Simulation summary

| formula | space group | case | method | remark | result |
|---|---|---|---|---|---|
| B1-MgO/B1-ZnO (001) superlattice | - | period of 2 + 2 cation planes, relaxed to zero stress | r²SCAN+rVV10 | not checked against measurements | energy ΔE relative to a phase-separated mixture of 0.5 MgO (B1) and 0.5 ZnO (B4) 75.1 meV per formula unit |
| splitting of surface-bound SiHCl3 into adsorbed SiHCl2 and one chlorine adatom on the silicon-terminated (10-12) face of NbSi2 precovered with 11.7 fluorine atoms per square nanometer | - | 1.53 nm² surface supercell | harmonic transition-state theory on rev-vdW-DF2 | this method missed its lab check on clean surfaces' barriers; the surface itself rearranges; the layer rearranges into a lower form than its reference; the layer has a lower arrangement that the search missed; the barrier may be too high, as the path starts above the reactants' lowest state; counts from the reactant's rearranged layer; the top may be too high, as its layer is in a higher form than the reactant's; may include a further rebuilding of the surface | lg(k_fwd/s⁻¹) at 200 °C -4.5; lg(k_fwd/s⁻¹) at 300 °C -1.6; lg(k_fwd/s⁻¹) at 400 °C 0.4 |
| zinc-blende SiGe | - | Mn_{i} defect, ordered alloy, charge state +1, S = 2, approximate C3v symmetry | PBEsol on HSE06 geometries | - | net unpaired spin on all germanium atoms combined 0.37 electrons; net unpaired spin on all manganese atoms combined 3.20 electrons; net unpaired spin on all silicon atoms combined 0.43 electrons |
| clean (110) surface of NiAl | - | Mg atom (bonded to 5 C, and to 2 Ni and Al of the surface) of adsorbed MgCp2 (with a ligand detached from its metal), adsorbate coverage of 1.08 per nm² | r²SCAN ΔSCF on r²SCAN+rVV10 geometries | not checked against measurements; partly dissociated, with a bond stretched by over 18% | core-level Mg 2p3/2 binding-energy shift (relative to Mg bonded to 10 C in gaseous MgCp2, after adding the adsorbate-free surface's work function) -1.42 eV; initial-state part of the Mg 2p3/2 shift (relative to Mg bonded to 10 C in gaseous MgCp2, after adding the adsorbate-free surface's work function) 1.08 eV; final-state (screening) part of the Mg 2p3/2 shift (relative to Mg bonded to 10 C in gaseous MgCp2, after adding the adsorbate-free surface's work function) -2.50 eV |
| m-hafnium oxide | - | S_{O}–Ti_{Hf} complex, lowest-energy configuration for each charge state | DD-r²SCAN | not checked against measurements | algebraically smallest eigenvalue of Pij, the elastic dipole tensor, in the 0 charge state (positive if the crystal expands) 4.8 eV; intermediate eigenvalue of the elastic dipole tensor in charge state 0 (positive for lattice expansion) 17.3 eV; maximum eigenvalue of the elastic dipole tensor Pij for q = 0 (positive = expansive) 21.3 eV |
| vacant O site in amorphous In–Ga–Zn oxide (In:Ga:Zn = 2:1:2) | - | simulation cell of 161 atoms, sample ID 1 | r2SCAN | a learned potential made the glass; not checked against measurements | ⟨E⟩ over all locally relaxed O sites minus E of the most stable configuration found, charge state +2 1.86 eV |
| elementary step C2H2* + O* → CHC* + OH* on Ir(100) | - | - | rev-vdW-DF2 | this method missed its lab check | activation energy relative to the separately adsorbed reactants 1.32 eV |
| θ-alumina | - | Ga_{Al}–N_{O} complex, q = -1, 4-coordinate O site, point group Cs | PBEsol at r²SCAN's lattice | - | length of the defect's N-Ga bond 1.805 Å |
| the aqueous cleavage of the Zr-O bond of ZrF3-OSi(OH)3 (a cluster model of a silicate of Zr) by F⁻ | - | 3 further explicit waters, etchant at 1 mol/L, a path on which the metal first binds the new group | ωB97M-V/SMD//B3LYP-D4 | this method missed its lab check; rough, as its top isn't a saddle; the metal has fewer neighbors than in many solids, so may react far more easily than its film; the metal may hold too few waters; ωB97M-V's barriers on metals are below measured ones; forms with a further bridge, which can be much lower, were left out | largest free energy barrier at 25 °C measured from the reactants or any preceding minimum 52.8 kJ mol⁻¹; log10 of the Eyring rate constant per bond (s⁻¹) at 25 °C and 1 M etchant 3.5 |
| β-silicon nitride | - | P_{Si}–O_{i} complex, spin state with total moment 1 μB for defect charge 0 and 0 μB for defect charge -1 | HSE06 | it has rearranged away from the named sites; such energies were too low in their lab check | vertical emission energy for radiative capture of an electron by the defect in charge state 0 3.17 eV; vertical photoionization energy for electron emission from charge state -1 5.01 eV; Eem for hole capture at q = -1 (vertical, if radiative) 0.76 eV; vertical optical transition energy for hole ionization at q = 0 2.59 eV |
| Nb2N (diniobium nitride) | #162 | Cr diffusing by the vacancy mechanism, replacing niobium, with a niobium-site vacancy as its partner | optB86b-vdW on r²SCAN geometries | not checked against measurements; activation energies built on it missed their lab check | Em in the (001) plane 2.96 eV; upper limit on the migration energy for diffusion in all three dimensions 3.20 eV; maximum saddle-point energy of the dopant-moving jumps, with the lowest dopant–vacancy pair as zero 2.96 eV |
| amorphous Ga-Zn oxide (Ga:Zn = 1:5) | - | O atom (bonded to 1 Ga and 2 Zn; 3.34 Å from the defect) (the higher in shift of 2 such) at interstitial H (charge +1; as a hydroxyl; nearest metals Zn at 2.4 Å, Ga at 2.5 Å, Zn at 2.6 Å, Zn at 2.6 Å and Zn at 2.8 Å) | r2SCAN | not checked against measurements; a learned potential made the glass; includes a lasting rearrangement of the glass; without the cell's charged background, about 0.2 eV higher per unit of positive charge; with the core hole its sign may differ | initial-state O 1s core-level binding energy shift relative to the O average in the defect-free film -0.22 eV; initial-state ΔBE(O 1s) vs. the same atom without the defect 0.01 eV |
| amorphous In-Ga-Zn oxide (In:Ga:Zn = 2:1:3) | - | O atom (bonded to 2 In and 2 Zn at 1.91 to 2.19 Å), defect-free, quenched sample 5 | r²SCAN with semicore states | such values missed their lab check; a learned potential made the glass | ¹⁷O C_Q -2.91 MHz |
| otherwise hydrogen-terminated Si(111) surface | - | band of the wag of SiH2 bonded to two Si (one mode per cell) at the reacting site after the step Si2H6(g) → Si2H5* + H* (at two neighbouring top atoms (bare Si and bare Si)), 1.2 nm² supercell | rev-vdW-DF2 | not checked against measurements; the product may have lower forms | IR intensity per cell with the field normal to the surface 65 km/mol |
| Pca2_1 Hf0.5Zr0.5O2:Si with 6.25% Si on the cation sublattice and 1.56% uncompensated O vacancies on the O sublattice | - | unstressed, a single quasi-random Hf15Zr15Si2O63 supercell, uniform P reversal in which polar and spacer layers trade places | LDA | not checked against measurements | energy barrier for polarization reversal 24.6 meV per formula unit; ΔE between final and initial polarization states, E_final − E_initial, with dopants kept on their original sites 7.5 meV per formula unit; half the switched polarization along c 42.0 μC/cm2 |
| bare tetragonal SrTiO3(001), TiO2-ended | - | ordered monolayer of the phosphonic acid C6H7O3P (R-PO(OH)2 → RPO3H* + H*, R = phenyl, H* on a surface anion), surface density 2.2 molecules per nm², 2 in each cell | rev-vdW-DF2 | this kind of calculation missed its lab check; such tilts were far too large | mean θ_tilt (tail axis to surface normal) 18.5 degrees |
| HfS2 (hafnium disulfide) | #164 | 1T, tension along [10-10], other stresses relaxed | optB88-vdW | not checked against measurements; in r2SCAN+rVV10 an instability sets in before the peak | critical engineering strain εc at peak tensile stress 22.5 % |
| amorphous phase of In-Ga-Zn-O with 4:1:1 cation stoichiometry | - | In atom (neighbours O at 2.07, 2.15, 2.18 and 2.19 Å; H at 1.82 Å; nearest metal Zn at 2.88 Å; 1.82 Å from the defect) at an O vacancy holding one H (charge -1; as H on metal; the missing O was bonded to 3 In; nearest metals In at 1.4 Å, In at 2.2 Å, In at 2.6 Å, In at 3.6 Å and Ga at 3.8 Å) | LAK ΔSCF on r²SCAN geometries | not checked against measurements; a learned potential made the glass; metals trap two of the electrons, and in HSE06 such forms are almost never as stable as charge +1; includes a lasting rearrangement of the glass; without the cell's charged background, about 0.2 eV higher per unit of positive charge | In 3d BE shift vs. mean In BE of the defect-free film -0.20 eV |
| substitutional Bi on the Nb site in amorphous Ni60Nb40 | - | average over sites | r2SCAN | not checked against measurements; a learned potential made the glass; only 2 sites gave a value | substitution energy relative to bulk Bi and bulk Nb 1.06 eV |
| cyclo[CH2CH2CH2CH2CH2](ads) → cyclo[CH2CH2CH2CH2CH](ads) + H(ads) on Si-terminated HfSi(210) (axis convention b < c < a) | - | - | rev-vdW-DF2 | this method missed its lab check | forward activation barrier from the adsorbed reactant 0.94 eV; transition-state energy relative to the gas-phase reactant 0.35 eV |
| a-In-Zn-O (cation ratio In:Zn = 2:1) | - | O atom (of a hydroxyl; neighbours In at 2.07 Å (which has 5 O), In at 2.15 Å (6 O); H at 0.989 Å; 0.99 Å from the defect) at interstitial H (charge +1; as a hydroxyl; nearest metals Zn at 2.4 Å, In at 2.6 Å, In at 2.7 Å, In at 2.7 Å and Zn at 3.0 Å), broadening of 1 eV, energy axis shifted so the ZnO peak matches experiment | r²SCAN with half a core hole | not checked against measurements; a learned potential made the glass; includes a lasting rearrangement of the glass | O K-edge absorption cross section at the 1st of 2 peaks 0.83 Mb; O K-edge absorption cross section at the 2nd of 2 peaks 1.35 Mb |
| α-cristobalite SiO2(101) with 4.9 single silanols per nm² | - | band of the bend of OH bonded to Si (mixed with the Si-O stretch of OH bonded to Si; 2 modes per cell) at the reacting site after the step O-HfI3* + H2O → O-HfI2(OH)* + HI (earlier: HfI4 binds at O-H and loses I as HI), 1.6 nm² cell | r²SCAN+rVV10 | such values missed their lab check in r2SCAN+rVV10; the product may have lower forms | harmonic wavenumber of the lowest mode in the band 865 cm-1; position of the band's highest-lying mode in the harmonic approximation 882 cm-1; band position in the harmonic approximation with the electric vector perpendicular to the surface 875 cm-1; harmonic frequency ω as probed by a surface-parallel IR field 882 cm-1 |
| a-Ga-Zn-O (cation ratio Ga:Zn = 5:1) | - | Ga atom (bonded to 5 O; 3.61 Å from the defect) at interstitial H (charge +1; as a hydroxyl; nearest metals Ga at 2.4 Å, Ga at 2.4 Å, Ga at 2.8 Å, Ga at 3.0 Å and Ga at 3.1 Å) | r2SCAN | such values missed their lab check; a learned potential made the glass | ⁷¹Ga quadrupolar coupling constant C_Q 21.0 MHz; electric field gradient asymmetry parameter 0.43 |
| reaction Si2H6* → 2 SiH3* on Si-terminated C54-TiSi2(111) precovered with 15.4 F per nm² | - | 1.36 nm² surface supercell | harmonic transition-state theory on r²SCAN+rVV10//rev-vdW-DF2 | the same calculation in rev-vdW-DF2 missed its lab check on clean surfaces' barriers; the surface itself rearranges; the layer rearranges into a lower form than its reference; it may split as it lands; the layer has a lower arrangement that the search missed; counts from the reactant's rearranged layer; the top may be too high, as its layer is in a higher form than the reactant's; may include a further rebuilding of the surface; only an estimate, as no saddle converged | lg(k_fwd/s⁻¹) at 200 °C -19.8; lg(k_fwd/s⁻¹) at 300 °C -14.0; lg(k_fwd/s⁻¹) at 400 °C -10.0 |